Task: estimate the PBE+D2 result for a two-dimensional structure of NbSSe in R3m, no. 160 (4 layers).
Answer: computed band gap 0.0 eV

Q: What does PBEsol give for NbTa₃O₁₀ in Pm, no. 6?
A: The volume is 17 Å³ per atom.

Q: What does PET-OMat-S (machine-learned potential) give for Cs3KLi2La2Cl12 in P-4m2?
A: The energy of formation is -2.3 eV per atom.

Q: What does EAM (force field) give for NiPtFe in P3m1, no. 156?
A: The lowest optical phonon at the zone centre (negative if imaginary) is 74.37 cm⁻¹.